First-principles data

| Crystal | System | Method | Remark | P_min (q = -2, EF at VBM), lowest principal value of the elastic dipole tensor Pij (P > 0 for expansion) [eV] | Intermediate principal value of the elastic dipole tensor (positive = expansive) for charge state -2, Fermi level at the VBM [eV] | Largest eigenvalue of the defect force-dipole tensor at charge -2, with the Fermi level at the valence band edge (positive when the defect expands the lattice) [eV] |
|---|---|---|---|---|---|---|
| alpha-Al2O3 | pair made of Ca replacing Al and N replacing O, in its lowest form at each charge | DD-r2SCAN | the pair may not be bound; not checked against measurements | 11.6 | 38.3 | 39.1 |